First-principles data

At the DFT (r2SCAN) level, hexagonal InCo (P6/mmm, No. 191) shows a σ$_{abs}$/V for a small spherical nanoparticle in water at λ = 400–700 nm of 20 μm²/μm³ and a σ$_{abs}$/V for a small spherical nanoparticle in water at λ = 700–1350 nm of 4.8 μm²/μm³.